Simulation summary

RPBE//rev-vdW-DF2 run on CH3C(C)CHC(CH3)CHO* + O* → CH3C(C)CHC(CH3)CO* + OH* on Ru(0001) (remark: not checked against measurements) finished: reaction energy with each species adsorbed separately = -0.03 eV
rev-vdW-DF2 run on SiH3OC(CH3)(CHC(CH3)(O))* → SiH2OC(CH3)(CHC(CH3)(O))* + H* on Mo(321) (remark: not checked against measurements; a lower, chelated state may have been missed) finished: reaction energy with each species adsorbed separately = -1.37 eV